DFT results

Crystal, Symmetry, System, Functional, Remark, Result
molybdenum disilicide, I4/mmm, "C11b structure, in compression along [110], other stresses relaxed", DFT (r2SCAN), past the first instability in r2SCAN, transverse strain ε⊥ orthogonal to [001] and the load under an applied compressive strain of 16% 2.5 %; transverse strain ε⊥ orthogonal to [001] and the load under an applied compressive strain of 18% 3.4 %; transverse strain ε⊥ orthogonal to [001] and the load under an applied compressive strain of 19% 4.1 %; transverse strain ε⊥ orthogonal to [001] and the load under an applied compressive strain of 20% 5.0 %
Ti, P63/mmc, "in tension along [10-10], other stresses relaxed", DFT (r2SCAN), "in r2SCAN the structure is unstable, or nearly so, even before it's strained; run without spin, though a magnetic state lies lower at the highest stress", [1̄21̄0] lateral strain at a longitudinal tensile strain of 1% -0.4 %; [1̄21̄0] lateral strain at a longitudinal tensile strain of 2.5% -0.8 %; [1̄21̄0] lateral strain at a longitudinal tensile strain of 5% -1.6 %; [1̄21̄0] lateral strain at a longitudinal tensile strain of 7.5% -2.2 %; [1̄21̄0] lateral strain at a longitudinal tensile strain of 10% -2.6 %; [1̄21̄0] lateral strain at a longitudinal tensile strain of 12.5% -2.7 %
ruthenium aluminide, Pm3̄m, "under a constant hydrostatic pressure of 8 GPa, in tension along [100], other stresses relaxed, stress and strain counted from the hydrostatic state", DFT (r2SCAN), -, [010] lateral strain at a longitudinal tensile strain of 15% -4.1 %; [010] lateral strain at a longitudinal tensile strain of 16.3% -4.5 %; [010] lateral strain at a longitudinal tensile strain of 17.5% -4.9 %; [010] lateral strain at a longitudinal tensile strain of 18.1% -5.1 %; [010] lateral strain at a longitudinal tensile strain of 18.8% -5.4 %; [010] lateral strain at a longitudinal tensile strain of 20% -5.9 %
silicon nitride, P6₃/m, "β-Si3N4-type structure, in compression along [2-1-10], other stresses relaxed", DFT (r2SCAN), -, transverse strain along [0001] at 0.8% compressive strain 0.1 %; transverse strain along [0001] at 2% compressive strain 0.2 %; transverse strain along [0001] at 4% compressive strain 0.5 %; transverse strain along [0001] at 6% compressive strain 0.8 %; transverse strain along [0001] at 8% compressive strain 1.2 %; transverse strain along [0001] at 10% compressive strain 1.7 %
boron arsenide, F4̄3m, "in tension along [100], other stresses relaxed", DFT (r2SCAN), -, [010] lateral strain at a longitudinal tensile strain of 15% -1.4 %; [010] lateral strain at a longitudinal tensile strain of 17.5% -1.4 %; [010] lateral strain at a longitudinal tensile strain of 20% -1.3 %; [010] lateral strain at a longitudinal tensile strain of 22.5% -1.2 %; [010] lateral strain at a longitudinal tensile strain of 25% -1.1 %; [010] lateral strain at a longitudinal tensile strain of 27.5% -1.0 %
nickel monoaluminide, Pm3̄m, "in compression along [100], other stresses relaxed", DFT (r2SCAN), past the first instability in r2SCAN, transverse strain ε⊥ orthogonal to [010] and the load under an applied compressive strain of 24% 9.0 %; transverse strain ε⊥ orthogonal to [010] and the load under an applied compressive strain of 26% 9.8 %; transverse strain ε⊥ orthogonal to [010] and the load under an applied compressive strain of 28% 11.0 %; transverse strain ε⊥ orthogonal to [010] and the load under an applied compressive strain of 30% 12.7 %
tungsten, Im3̄m, "under a constant hydrostatic tension of 2 GPa, in tension along [111], other stresses relaxed, stress and strain counted from the hydrostatic state", DFT (r2SCAN), -, strain perpendicular to both the pulling direction and [11̄0] at 1% axial extension -0.3 %; strain perpendicular to both the pulling direction and [11̄0] at 2.5% axial extension -0.7 %; strain perpendicular to both the pulling direction and [11̄0] at 5% axial extension -1.4 %; strain perpendicular to both the pulling direction and [11̄0] at 7.5% axial extension -2.1 %; strain perpendicular to both the pulling direction and [11̄0] at 10% axial extension -2.8 %; strain perpendicular to both the pulling direction and [11̄0] at 12.5% axial extension -3.3 %
silicon dioxide, P3₁21, "α-quartz structure, in compression along [0001], other stresses relaxed", DFT (r2SCAN), past the first instability in r2SCAN, transverse strain along [21̄1̄0] at 24% compressive strain 12.7 %
Ge, Fd-3m, "in tension along [110], other stresses relaxed", DFT (r2SCAN), -, strain perpendicular to both the pulling direction and [001] at 30% axial extension -0.1 %
TaN, P-6m2, "WC-type structure, under a constant hydrostatic pressure of 8 GPa, in tension along [0001], other stresses relaxed, stress and strain counted from the hydrostatic state", DFT (r2SCAN), -, strain perpendicular to both the pulling direction and [21̄1̄0] at 15% axial extension -1.8 %
cadmium telluride, F4̄3m, "in tension along [100], other stresses relaxed", DFT (r2SCAN), past the first instability in r2SCAN, strain perpendicular to both the pulling direction and [010] at 32.5% axial extension -9.1 %; strain perpendicular to both the pulling direction and [010] at 35% axial extension -9.5 %; strain perpendicular to both the pulling direction and [010] at 37.5% axial extension -9.8 %; strain perpendicular to both the pulling direction and [010] at 40% axial extension -10.2 %; strain perpendicular to both the pulling direction and [010] at 42.5% axial extension -11.0 %; strain perpendicular to both the pulling direction and [010] at 45% axial extension -11.8 %
aluminum, Fm3̄m, "in tension along [210], other stresses relaxed", DFT (r2SCAN), -, [001] lateral strain at a longitudinal tensile strain of 15% -6.3 %; [001] lateral strain at a longitudinal tensile strain of 17.5% -7.9 %